Computed values

Formula	Case	Functional	Remark	Harmonic frequency ω [cm^-1]
a-SiO2 terminated by OH at an areal density of 4.1 nm⁻²	band of the symmetric Si-C stretch of CH3 bonded to Si (one mode per cell) at the reacting site before the step O-H* + O-SiMe2(NMe2)* → (O)2SiMe2* + HNMe2 (earlier: SiMe2(NMe2)2 binds at O-H and loses NMe2 as HNMe2), cell covering 1.5 square nanometres	PBEsol	such values missed their lab check in r2SCAN+rVV10; one small patch, and a learned potential made the glass; less sure, as it couples to atoms that were held	698